Simulation summary

InGaAlP3 in No. 156, Zn atom occupying a Ga lattice site (site 1 of 2), 1 in every 6 substituted; MACE-MPA-0+D3(BJ) (machine-learned potential); substitution energy E_sub 0.53 eV
zinc-blende Si0.5Ge0.5, Sb atom occupying a Ge lattice site, 1 in every 16 substituted; revPBE (remark: doubtful: it includes the strain energy of another functional's geometry); substitution energy E_sub 1.09 eV
gallium(II) sulfide in No. 166, As atom occupying a S lattice site, +2.4% (0001) epitaxial strain, dopant fraction 1/32; PBE+D3(BJ); substitution energy E_sub 1.69 eV
SnReS4 in No. 187, Sb atom occupying a S lattice site (next to 3 Re), 1 in every 16 substituted; r²SCAN+rVV10 (remark: doubtful: it includes the strain energy of another functional's geometry); substitution energy E_sub 0.53 eV
SnCuO2 in No. 99, Cd atom occupying a Cu lattice site, 1 in every 8 substituted; PBE+rVV10L (remark: doubtful: it includes the strain energy of another functional's geometry); substitution energy E_sub -1.05 eV
ZrSn3Se8 in No. 164, I atom occupying a Se lattice site (next to 3 Sn), 1 in every 24 substituted; optB88-vdW; substitution energy E_sub -0.65 eV
tungsten diselenide, As atom occupying a Se lattice site in a sheet, 1 in every 24 substituted; DFT-PBE (remark: doubtful: it includes the strain energy of another functional's geometry); substitution energy E_sub 1.56 eV
Ta5NbN6 in No. 8, Zr atom occupying a Ta lattice site (site 4 of 4), 1 in every 10 substituted; PET-OMat-S (machine-learned potential); substitution energy E_sub -0.94 eV
Co5Pd in No. 155, Ru atom occupying a Co lattice site (next to 9 Co and 3 Pd), 1 in every 20 substituted; DFT-PBEsol; substitution energy E_sub 0.67 eV
ordered CoGe0.25Si0.75 in No. 146, Fe atom occupying a Co lattice site (next to 6 Co, 1 Ge and 6 Si), 1 in every 16 substituted; DFT-PBE (remark: doubtful); substitution energy E_sub 0.29 eV
B2 IrAl in Pm-3m, Cd substituting for Al, 1 in 16; RPBE (remark: doubtful: it includes the strain energy of another functional's geometry); substitution energy E_sub 2.59 eV
InAlTe3 in No. 148, Sn atom occupying an Al lattice site, 1 in every 6 substituted; rev-vdW-DF2 (remark: doubtful: it includes the strain energy of another functional's geometry); substitution energy E_sub 1.02 eV
ordered Hg0.5Zn0.5S in No. 156, P atom occupying a S lattice site (site 1 of 6), 1 in every 18 substituted; PET-OMat-S (machine-learned potential); substitution energy E_sub 1.36 eV
ordered In0.5Ga0.5Te in No. 166, Ni atom occupying an In lattice site, 1 in every 7 substituted; PET-OMat-S (machine-learned potential); substitution energy E_sub 0.83 eV
TaSn2Se6 in No. 164, Sc atom occupying a Sn lattice site, 1 in every 8 substituted; PET-MAD-S 1.6 (machine-learned potential) (remark: doubtful: it includes the strain energy of another functional's geometry); substitution energy E_sub -3.08 eV
ZrNbN2 in No. 187, S atom occupying a N lattice site, 1 in every 18 substituted; MACE-MPA-0 (machine-learned potential); substitution energy E_sub 2.22 eV
HfZr4C2N3 in No. 8, B atom occupying a C lattice site (next to 2 Hf and 4 Zr), 1 in every 6 substituted; DFT-PBE; substitution energy E_sub 0.90 eV
KCuH3 in No. 140, Ba atom occupying a K lattice site, 1 in every 8 substituted; DFT (r2SCAN) (remark: doubtful); substitution energy E_sub -1.66 eV
ordered CdS0.5Se0.5 in No. 115, P atom occupying a Se lattice site, 1 in every 8 substituted; DFT-PBEsol; substitution energy E_sub 2.10 eV
Ag2Cu3Se4 in No. 215, Li atom occupying an Ag lattice site (site 1 of 2), 1 in every 8 substituted; MACE-MPA-0 (machine-learned potential); substitution energy E_sub -2.40 eV
SrPb3S2Se2 in R-3m, Ba substituting for Sr, 1 in 4; PET-OMAD-S (machine-learned potential); substitution energy E_sub 0.21 eV
ordered Ga0.5Al1.5O3 in No. 146, Zn atom occupying an Al lattice site (site 1 of 3), 1 in every 12 substituted; DFT (r2SCAN) (remark: doubtful: it includes the strain energy of another functional's geometry); substitution energy E_sub 6.48 eV
PdNiSi in No. 157, Ga atom occupying a Si lattice site (next to 3 Ni and 6 Pd), 1 in every 9 substituted; PET-OMat-S (machine-learned potential); substitution energy E_sub 0.30 eV
In2Ga5P5As2 in No. 8, Ge atom occupying an As lattice site (site 2 of 2), 1 in every 6 substituted; PBE+D3(BJ) (remark: doubtful: it includes the strain energy of another functional's geometry); substitution energy E_sub 1.17 eV